{"compound": "amorphous mixed oxide of indium, gallium and zinc in the atomic proportions 1:3:2", "system": "O atom (bonded to 2 Ga and 1 Zn; 3.65 Å from the defect) at interstitial H (charge +1; as a hydroxyl; nearest metals Zn at 2.5 Å, In at 2.5 Å, Ga at 2.5 Å, Zn at 2.6 Å and In at 2.7 Å)", "method": "DFT (r2SCAN)", "remark": "such values missed their lab check; a learned potential made the glass", "quadrupole coupling C_Q of ¹⁷O [MHz]": 5.43, "field-gradient asymmetry η": 0.08}
{"compound": "a-Si3N4 with an areal density of 4.3 per nm² for NH2 and 4.3 per nm² for NH", "system": "reaction N-H* + SiMe2(NMe2)2 → N-SiMe2(NMe2)* + HNMe2 (SiMe2(NMe2)2 = bis(dimethylamino)dimethylsilane), 1.16 nm² supercell, gas pressure 10 Pa", "method": "transition-state theory on optB88-vdW//r²SCAN+rVV10", "remark": "not checked against measurements; its edge-sharing tetrahedra may be unusually reactive; one patch of a glass that a learned potential made; the slab has a lower form", "log10 of the rate constant of desorption of the gaseous product in s⁻¹ (250 °C)": 12.3}
{"compound": "clean monoclinic HfO2(-111) substrate after Cl2 adsorption", "system": "molecular adsorption, coverage 0.76 nm⁻²", "method": "HSE06-D3//r²SCAN+rVV10", "remark": "not checked against measurements; at best metastable, as a reacted form is lower in r2SCAN+rVV10", "adsorption energy (negative if bound) [eV]": -0.66}
{"compound": "diamond-cubic germanium", "space_group": "Fd-3m", "system": "H interstitial, defect charge of +1", "method": "DFT (r2SCAN)", "remark": "rough, as an atom is too loosely held to be harmonic", "on-site force constant of H (softest direction) [eV/Å²]": 0.5, "on-site force constant of H (intermediate direction) [eV/Å²]": 0.5, "on-site force constant of H (stiffest direction) [eV/Å²]": 13.8}
{"compound": "amorphous Ga-Zn oxide (Ga:Zn = 2:1)", "system": "H atom (neighbours Zn at 1.77 Å (which has 4 O), Ga at 1.95 Å (4 O); nearest O at 2.10 and 2.25 Å) with the most spin in its sphere at an O vacancy holding two H (charge +1; as two H on metals; the missing O was bonded to 2 Ga and 2 Zn; nearest metals Ga at 2.2 Å, Zn at 2.4 Å, Ga at 2.4 Å, Zn at 2.6 Å and Ga at 3.6 Å)", "method": "HSE06 on r²SCAN geometries", "remark": "a learned potential made the glass; this form is never the stable one in HSE06", "net s spin on the atom (in its PAW sphere) [electrons]": 0.245}
{"compound": "an O vacancy holding one H in amorphous Ga-Zn oxide (Ga:Zn = 1:2)", "system": "mean over 4 sites with 1 Ga + 2 Zn around the site", "method": "hybrid DFT (HSE06)", "remark": "a learned potential made the glass; not checked against measurements", "reaction energy per H of filling the vacancy from H2 gas (negative if favourable) (charge 0 when empty and +1 when filled, Fermi level at the conduction band minimum) [eV]": 0.17, "reaction energy per H of filling the vacancy from H2 gas (negative if favourable) (charge +2 when empty and +1 when filled, Fermi level at the conduction band minimum) [eV]": -1.22}
{"compound": "surface step AlH(CH3)2* + IrCl(CO)3* → AlH(CH3)2Cl* + Ir(CO)3* on the Al/Ir-terminated (110) face of IrAl", "method": "harmonic transition-state theory on r²SCAN+rVV10//rev-vdW-DF2", "remark": "the same calculation in rev-vdW-DF2 missed its lab check on barriers; a bond is so stretched that an adsorbate may be little more than its pieces; the barrier may be far too high, as the path may not begin at the reactant's lowest pose; only an estimate, as no saddle converged", "log10 of the forward rate constant in s⁻¹ (200 °C, per site at unit coverages)": 5.0, "log10 of the forward rate constant in s⁻¹ (300 °C, per site at unit coverages)": 6.2, "log10 of the forward rate constant in s⁻¹ (400 °C, per site at unit coverages)": 7.1, "log10 of the backward rate constant in s⁻¹ (300 °C, per site at unit coverages)": -0.1}
{"compound": "clean Si(001)-2×1", "system": "reaction Si3H8(g) → SiH(SiH3)2* + H* (dissociative adsorption) at neighbouring atoms of two dimers in one row (bare Ge and bare Ge), 2.36 nm² cell", "method": "transition-state theory on rev-vdW-DF2//r²SCAN+rVV10", "remark": "r2SCAN+rVV10 missed its lab check on barriers; a state with two lone dangling bonds may have a lower, spin-polarized form", "log10 of the rate constant of crossing the barrier in s⁻¹ (from the adsorbed state, 800 °C)": 10.2, "log10 of the rate constant of crossing the barrier in s⁻¹ (from the adsorbed state, 1000 °C)": 10.5}